Simulation summary

compound, symmetry, case, theory, remark, result
organosilicate glass (SiCOH) with CH3/Si = 1 (Si₂₂C₂₂O₃₃H₆₆ model), -, "one He atom, most favorable site in one cell, center to nearest glass atom 2.73 Å before insertion, shortest contact after insertion 2.74 Å for He–H", r2SCAN on r2SCAN+rVV10 geometries, not checked against measurements; the glass is a bond-switching model, "E_sol (vs. free gas, < 0 if bound) 0.00 eV"
"Sr interstitial in hydrogenated amorphous silicon nitride (a-SiN:H, 20 at.% H)", -, "q = 0, average of the lowest-energy sites of the cells", PBEsol on r2SCAN geometries, not checked against measurements; the glass is a bond-switching model; the guest binds to a flaw of the glass in some cells, heat of solution relative to bulk Sr -2.27 eV; dissolution energy with respect to a free Sr atom -4.09 eV
nickel monosilicide (NiSi), "Pnma, No. 62", "interstitial hydrogen atom, most stable position, H coordination: 3 Ni + 2 Si, H source: H₂(g)", r²SCAN, not checked against measurements, dissolution energy neglecting zero-point vibrations 1.03 eV; zero-point-corrected energy of solution ΔE_sol 1.05 eV
single interstitial Ru atom in a-AlN, -, "+3 charge state, Fermi level at the middle of the gap, averaged over supercells using the most stable site in each", r²SCAN, not checked against measurements; a learned potential made the glass; charge or spin leaves the guest in some cells, heat of solution relative to bulk Ru 5.48 eV; dissolution energy with respect to a free Ru atom -0.80 eV
single interstitial Al atom in a-WO₃, -, "+3 charge state, Fermi level at the middle of the gap, averaged over supercells using the most stable site in each", r²SCAN, not checked against measurements; a learned potential made the glass, heat of solution relative to bulk Al -8.20 eV; dissolution energy with respect to a free Al atom -11.78 eV
amorphous silicon oxycarbide with 9% C and no H (modelled as Si42C10O64), -, "one Ar atom, at one cell's lowest site, centred 3.4 Å from the nearest atom of the undisturbed glass, closest contact Ar to O 3.41 Å", PBE0-D3(BJ) on r2SCAN+rVV10 geometries, not checked against measurements; the glass is a bond-switching model, "E_sol (vs. free gas, < 0 if bound) -0.26 eV"
sp²-bonded amorphous phase of BN, -, "one Ar atom, most favorable site in one cell, center to nearest glass atom 2.79 Å before insertion, shortest contact after insertion 2.97 Å for Ar–N", rev-vdW-DF2 on r2SCAN+rVV10 geometries, not checked against measurements; the glass is a bond-switching model, "E_sol (vs. free gas, < 0 if bound) 0.12 eV"
iridium (Ir), "Fm3̄m, No. 225", "H trapped at a vacancy, H adjacent to 3 Ir, relative to the vacancy-free host and H₂ gas", r²SCAN, not checked against measurements, dissolution energy neglecting zero-point vibrations 1.71 eV; zero-point-corrected energy of solution ΔE_sol 1.75 eV
tantalum disilicide (TaSi₂), "P6₂22, No. 180", copper substituting for silicon, r²SCAN, not checked against measurements, solution energy of Cu relative to bulk Cu and bulk Si 0.76 eV
ruthenium monoaluminide (RuAl), "Pm3̄m, No. 221", "iron substituting for aluminum, chemical potentials bounded by the elemental phases or spontaneous vacancy formation, competing compounds not considered", optB86b-vdW on r2SCAN geometries, not checked against measurements, "solution energy of Fe under Ru-rich conditions, relative to bulk Fe 0.08 eV; solution energy of Fe under Al-rich conditions, relative to bulk Fe 1.34 eV"
aluminium (Al), "Fm3̄m, No. 225", "interstitial hydrogen atom, lowest-energy site, H referenced to gas-phase H₂", RPBE on rescaled r2SCAN geometries, -, dissolution energy neglecting zero-point vibrations 0.93 eV; impurity solution energy after r2SCAN zero-point correction 0.97 eV
an extra In atom in amorphous Si2N2O, -, "charge +1, Fermi level at mid-gap, mean over cells' lowest sites", PBEsol on r2SCAN geometries, not checked against measurements; a learned potential made the glass, heat of solution relative to bulk In 1.19 eV; dissolution energy with respect to a free In atom -1.53 eV
OSG (SiCOH) with a Si-CH₂-Si to Si-O-Si ratio of 1:3 (Si₃₂C₁₆O₄₈H₃₂ cell), -, "one He atom, most favorable site in one cell, center to nearest glass atom 2.35 Å before insertion, shortest contact after insertion 2.42 Å for He–H", r2SCAN+rVV10, not checked against measurements; the glass is a bond-switching model, "E_sol (vs. free gas, < 0 if bound) -0.03 eV; zero-point correction to the dissolution energy 0.02 eV"
"interstitial Mo in PSG, P/Si = 0.125", -, "q = 0, average of the lowest-energy sites of the cells", HSE06 on r2SCAN geometries, not checked against measurements; the glass is a bond-switching model, dissolution energy with respect to a free Mo atom -1.99 eV
an extra Na atom in amorphous SiO2 of low density, -, "charge 0, mean over cells' lowest sites", r²SCAN, not checked against measurements; the glass is a bond-switching model; charge or spin leaves the guest in some cells, heat of solution relative to bulk Na 0.73 eV; dissolution energy with respect to a free Na atom -0.35 eV
single interstitial Rh atom in a-W₃₆Si₁₄N₅₀, -, "relaxation started from the biggest holes in the network, averaged over sites", r²SCAN, not checked against measurements; a learned potential made the glass; the glass settled further at some sites, heat of solution relative to bulk Rh 0.44 eV
an extra Re atom in amorphous W2N, -, "relaxed from the largest voids, mean over sites", PBEsol on r2SCAN geometries, not checked against measurements; a learned potential made the glass; the glass settled further at some sites, heat of solution relative to bulk Re 0.75 eV
Al1 C1 Ti2, "P6₃/mmc, No. 194", "H trapped at a vacancy of Al, hydrogen absorbed from gaseous H₂ at a site bordered by 3 Ti, counting the cost of creating the vacancy by moving one Al to its elemental phase", r²SCAN, not checked against measurements, dissolution energy neglecting zero-point vibrations 2.02 eV; zero-point-corrected energy of solution ΔE_sol 2.08 eV
titanium disilicide (TiSi₂), "Fddd, No. 70", "molybdenum substituting for titanium, chemical potentials bounded by the elemental phases or spontaneous vacancy formation, competing compounds not considered", PBEsol on r2SCAN geometries, not checked against measurements, "solution energy of Mo under Ti-rich conditions, relative to bulk Mo 0.13 eV; solution energy of Mo under Si-rich conditions, relative to bulk Mo -1.88 eV"
an extra Al atom in amorphous Cu50Zr50, -, "relaxed from the largest voids, mean over sites", RPBE on r2SCAN geometries, not checked against measurements; a learned potential made the glass, heat of solution relative to bulk Al -0.24 eV
extra Ru atom in porous OSG (SiCOH) with CH3:Si = 2:3, -, "q = 0, average of the lowest-energy sites of the cells", HSE06 on r2SCAN geometries, not checked against measurements; the glass is a bond-switching model, dissolution energy with respect to a free Ru atom -1.29 eV
nickel monoaluminide (NiAl), "Pm3̄m, No. 221", "gold substituting for nickel, chemical potentials bounded by the elemental phases or spontaneous vacancy formation, competing compounds not considered", optB86b-vdW on r2SCAN geometries, not checked against measurements, "solution energy of Au under Ni-rich conditions, relative to bulk Au 1.08 eV; solution energy of Au under Al-rich conditions, relative to bulk Au 0.02 eV"
titanium(IV) carbide (TiC), "Fm3̄m, No. 225", silver substituting for titanium, PBEsol on r2SCAN geometries, not checked against measurements, solution energy of Ag relative to bulk Ag and bulk Ti 7.42 eV
densified a-SiO₂ with one extra Li atom, -, "q = 0, average of the lowest-energy sites of the cells", r2SCAN+rVV10 on r2SCAN geometries, not checked against measurements; the glass is a bond-switching model; charge or spin leaves the guest in some cells, heat of solution relative to bulk Li 0.11 eV; dissolution energy with respect to a free Li atom -1.51 eV